an intermediate of the gas-phase ligand exchange Co(CH2CHCH2)(CO)3 + SiCl4 → CoCl(CO)3 + SiCl3CH2CHCH2 (singlet, whose only reacting bonds are the old Co-C and the new Co-Cl) was studied in ωB97X-D3(BJ), where its Co–C distance (bond broken in the reaction) equals 2.06 Å, its Mayer bond order of the reaction's scissile Co–C bond equals 0.97, its Si–Cl distance (bond broken in the reaction) equals 2.77 Å, its Mayer bond order of the reaction's scissile Si–Cl bond equals 0.19, its r_Co–Cl (bond formed during the reaction) equals 2.24 Å and its Co-Cl Mayer bond order (bond formed by the reaction) equals 0.90.
the transition state of the gas-phase protolysis Co(EtCp)2 + HCl → Co(EtCp)Cl + EtCpH (quartet path; EtCpH: 1-ethylcyclopentadiene) was studied in ωB97X-D3(BJ), where its length of the Co-C bond being cleaved equals 2.17 Å, its Mayer bond order of the breaking Co–C bond equals 1.24, its length of the H-Cl bond being cleaved equals 1.33 Å, its Mayer bond order of the breaking H–Cl bond equals 0.82, its forming Co–Cl bond length equals 2.89 Å and its BO_Mayer(Co–Cl) of the forming bond equals 0.20.